Simulation summary

- pre-reactive complex for the protonolysis reaction WCl3F2 + HF → WCl2F3 + HCl in the gas phase, doublet state: PBE0-D3(BJ)//ωB97X-D3(BJ) (remark: not checked against measurements; strong spin-orbit coupling is left out) relative enthalpy at 298 K (vs. separated reactants) -41.4 kJ mol⁻¹
- reactant complex of the gas-phase oxidative addition Rh(Me-amd)(CO) + PH3 → RhH(Me-amd)(PH2)(CO), singlet; Me-amd: N,N'-dimethylacetamidinate: ωB97M-V//ωB97X-D3(BJ) (remark: not checked against measurements) relative enthalpy at 298 K (vs. separated reactants) -171.0 kJ mol⁻¹
- product complex of the gas-phase reaction Ru(cyclo[CHCHCHCHN])(EtCp) + Si(NH2)4 → Ru(cyclo[CHCHCHCHN])(NHSi(NH2)3) + EtCpH, singlet; second reactant: a molecular model of an amino group; surface modeled: silicon nitride; EtCpH: 1-ethylcyclopentadiene: r²SCAN-D4//ωB97X-D3(BJ) (remark: not checked against measurements) relative enthalpy at 298 K (vs. separated reactants) 132.5 kJ mol⁻¹
- prereaction complex for the ligand exchange InHF2(g) + AlH3(g) → InH2F(g) + AlH2F(g), 2S+1 = 1: r²SCAN-D4//ωB97X-D3(BJ) (remark: not checked against measurements) relative enthalpy at 298 K (vs. separated reactants) -77.6 kJ mol⁻¹
- product complex for the gas-phase ligand-exchange reaction MoF6 + Ga(CH3)3 → Mo(CH3)F5 + Ga(CH3)2F, 2S+1 = 1: PBE0-D3(BJ)//ωB97X-D3(BJ) (remark: not checked against measurements) relative enthalpy at 298 K (vs. separated reactants) -102.0 kJ mol⁻¹
- product complex for the gas-phase ligand-exchange reaction Ga(C2H5)3 + Ga(CH3)3 → Ga(C2H5)2(CH3) + Ga(C2H5)(CH3)2, 2S+1 = 1: PBE0-D3(BJ)//ωB97X-D3(BJ) (remark: not checked against measurements) relative enthalpy at 298 K (vs. separated reactants) -39.7 kJ mol⁻¹
- the product complex of the gas-phase reaction Mo(N(CH3)2)4 + C6H5OH → Mo(OC6H5)(N(CH3)2)3 + HN(CH3)2, singlet; second reactant: a molecular model of a phenolic hydroxyl; surface modeled: an oxidised carbon mask, or a resist: r²SCAN-D4//ωB97X-D3(BJ) (remark: not checked against measurements) relative enthalpy at 298 K (vs. separated reactants) -66.9 kJ mol⁻¹
- the reactant complex of the gas-phase reaction Hf(CH3)2Cp2 + Si(OH)3(Si(OH)3) → Hf(Si(OH)3)(CH3)2Cp + Si(OH)3(cyclo[CHCHCHCHCH]), singlet; second reactant: a molecular model of an oxygen vacancy, which is an Si-Si bond; surface modeled: silica: r²SCAN-D4//ωB97X-D3(BJ) (remark: not checked against measurements) relative enthalpy at 298 K (vs. separated reactants) -27.0 kJ mol⁻¹
- pre-reactive complex for the protonolysis reaction ScBrF2 + HF → ScF3 + HBr in the gas phase, 2S+1 = 1: PW6B95-D3(BJ)//ωB97X-D3(BJ) (remark: not checked against measurements) relative enthalpy at 298 K (vs. separated reactants) -76.1 kJ mol⁻¹
- intermediate of the gas-phase oxidative addition Rh(MeCp) + PH3 → RhH(MeCp)(PH2), triplet state, old and new bonds both present: ωB97M-V//ωB97X-D3(BJ) (remark: not checked against measurements) relative enthalpy at 298 K (vs. separated reactants) -102.9 kJ mol⁻¹
- product complex formed when Nb(N(CH3)2)5 is protonolyzed by N2H4 in the gas phase to Nb(N(CH3)2)4(NH2NH) and HN(CH3)2, 2S+1 = 1: PW6B95-D3(BJ)//ωB97X-D3(BJ) (remark: not checked against measurements) relative enthalpy at 298 K (vs. separated reactants) -41.4 kJ mol⁻¹
- product complex for the gas-phase ligand-exchange reaction RuCl2(CO)3 + Al(CH3)3 → Ru(CH3)Cl(CO)3 + Al(CH3)2Cl, 2S+1 = 1: r²SCAN-D4//ωB97X-D3(BJ) (remark: not checked against measurements) relative enthalpy at 298 K (vs. separated reactants) -239.4 kJ mol⁻¹
- pre-reactive complex for the protonolysis reaction NbCl5 + PH3 → Nb(PH2)Cl4 + HCl in the gas phase, 2S+1 = 1: PW6B95-D3(BJ)//ωB97X-D3(BJ) (remark: not checked against measurements) relative enthalpy at 298 K (vs. separated reactants) -58.2 kJ mol⁻¹
- intermediate of the gas-phase ligand exchange Zr(N(CH3)2)4 + AlCl3 → Zr(N(CH3)2)3Cl + Al(N(CH3)2)Cl2, singlet state, off-pathway, with both old and new bonds present: r²SCAN-D4//ωB97X-D3(BJ) (remark: not checked against measurements) relative enthalpy at 298 K (vs. separated reactants) -210.1 kJ mol⁻¹
- the reactant complex of the gas-phase abstraction W(CH3)6 + OH → W(CH2)(CH3)5 + H2O, doublet: r²SCAN-D4//ωB97X-D3(BJ) (remark: not checked against measurements) relative enthalpy at 298 K (vs. separated reactants) -9.5 kJ mol⁻¹
- reactant complex of the gas-phase protolysis Pt(CH3)2(cod) + H2O2 → Pt(CH3)(OOH)(cod) + CH4, singlet; cod: 1,5-cyclooctadiene: ωB97M-V//ωB97X-D3(BJ) (remark: not checked against measurements) relative enthalpy at 298 K (vs. separated reactants) -31.0 kJ mol⁻¹
- pre-reactive complex for the protonolysis reaction RuF5 + HI → RuF4I + HF in the gas phase, quartet electronic state: PBE0-D3(BJ)//ωB97X-D3(BJ) (remark: not checked against measurements) relative enthalpy at 298 K (vs. separated reactants) -81.8 kJ mol⁻¹
- the product complex of the gas-phase abstraction Ru(acac)3 + OH → Ru(CH3C(O)CHC(CH2)O)(acac)2 + H2O, triplet; acac: acetylacetonate: r²SCAN-D4//ωB97X-D3(BJ) (remark: not checked against measurements) relative enthalpy at 298 K (vs. separated reactants) -152.6 kJ mol⁻¹
- pre-reactive complex for the protonolysis reaction WO(CH3O)Cl3 + CH3OH → WO(CH3O)2Cl2 + HCl in the gas phase, 2S+1 = 1: PBE0-D3(BJ)//ωB97X-D3(BJ) (remark: not checked against measurements) relative enthalpy at 298 K (vs. separated reactants) -64.3 kJ mol⁻¹
- pre-reactive complex for the protonolysis reaction NbF5 + PH3 → Nb(PH2)F4 + HF in the gas phase, 2S+1 = 1: ωB97M-V//ωB97X-D3(BJ) (remark: not checked against measurements) relative enthalpy at 298 K (vs. separated reactants) -46.1 kJ mol⁻¹
- product complex of the gas-phase reaction Al(CH3CH(CH3)O)(CH3)2 + Si(OH)3(Si(OH)3) → Al(CH3CH(CH3)O)(Si(OH)3)(CH3) + Si(OH)3(CH3), singlet; second reactant: a molecular model of an oxygen vacancy, which is an Si-Si bond; surface modeled: silica: ωB97M-V//ωB97X-D3(BJ) (remark: not checked against measurements) relative enthalpy at 298 K (vs. separated reactants) -144.7 kJ mol⁻¹
- the reactant complex of the gas-phase oxidative addition NiCl2 + CH3OH → NiH(CH3O)Cl2, triplet: PW6B95-D3(BJ)//ωB97X-D3(BJ) (remark: not checked against measurements) relative enthalpy at 298 K (vs. separated reactants) -87.5 kJ mol⁻¹
- product complex of the gas-phase abstraction Ir(acac)(CO)2 + O → Ir(CH3C(O)CHC(CH2)O)(CO)2 + OH, triplet; acac: acetylacetonate: PBE0-D3(BJ)//ωB97X-D3(BJ) (remark: not checked against measurements) relative enthalpy at 298 K (vs. separated reactants) -143.4 kJ mol⁻¹
- pre-reactive complex for the protonolysis reaction BBr3 + CH3C(O)OH → BBr2OC(CH3)(O) + HBr in the gas phase, 2S+1 = 1: PBE0-D3(BJ)//ωB97X-D3(BJ) (remark: not checked against measurements) relative enthalpy at 298 K (vs. separated reactants) -68.2 kJ mol⁻¹
- product complex for the gas-phase ligand-exchange reaction MoO2Cl2 + In(CH3)3 → MoO2(CH3)Cl + In(CH3)2Cl, 2S+1 = 1: r²SCAN-D4//ωB97X-D3(BJ) (remark: not checked against measurements) relative enthalpy at 298 K (vs. separated reactants) -111.9 kJ mol⁻¹
- intermediate of the gas-phase protolysis PtCl2(CO)2 + CH3C(O)OH → Pt(CH3C(O)O)Cl(CO)2 + HCl, 2S + 1 = 1, sole reacting bonds: old H-O, new Pt-O: PW6B95-D3(BJ)//ωB97X-D3(BJ) (remark: not checked against measurements) relative enthalpy at 298 K (vs. separated reactants) 29.5 kJ mol⁻¹
- the reactant complex of the gas-phase protolysis IrF6 + PH3 → Ir(PH2)F5 + HF, quartet: r²SCAN-D4//ωB97X-D3(BJ) (remark: not checked against measurements; strong spin-orbit coupling is left out) relative enthalpy at 298 K (vs. separated reactants) -18.0 kJ mol⁻¹
- intermediate of the gas-phase ligand exchange Rh(C2H4)2(acac) + GeH4 → RhH(C2H4)2 + GeH3OC(CH3)(CHC(CH3)(O)), singlet, whose only reacting bonds are the old Rh-O and the new Rh-H; acac: acetylacetonate: PBE0-D3(BJ)//ωB97X-D3(BJ) (remark: not checked against measurements) relative enthalpy at 298 K (vs. separated reactants) 0.0 kJ mol⁻¹
- entrance-channel complex of the gas-phase NiCl2 + GeH4 → NiH(GeH3)Cl2 oxidative addition, on the triplet surface: PW6B95-D3(BJ)//ωB97X-D3(BJ) (remark: not checked against measurements) relative enthalpy at 298 K (vs. separated reactants) -26.4 kJ mol⁻¹
- prereaction adduct in the vapor-phase silylation InF3 + Si2Cl6 → In(SiCl3)F2 + SiCl3F, 2S+1 = 1: PW6B95-D3(BJ)//ωB97X-D3(BJ) (remark: not checked against measurements) relative enthalpy at 298 K (vs. separated reactants) -57.4 kJ mol⁻¹
- entrance-channel complex of the gas-phase Mo(CH2CHCHCH2)2 + SiH2Cl2 → MoH(CH2CHCHCH2)2(SiHCl2) oxidative addition, on the triplet surface: PBE0-D3(BJ)//ωB97X-D3(BJ) (remark: not checked against measurements) relative enthalpy at 298 K (vs. separated reactants) -13.8 kJ mol⁻¹
- product complex for WCl5 + Si(OSiH3)3 → WCl4 + SiCl(OSiH3)3 in the gas phase, triplet; second reactant: a molecular model of an E′ centre, which is a threefold Si with an unpaired electron; surface modeled: silica: r²SCAN-D4//ωB97X-D3(BJ) (remark: not checked against measurements; strong spin-orbit coupling is left out) relative enthalpy at 298 K (vs. separated reactants) -245.1 kJ mol⁻¹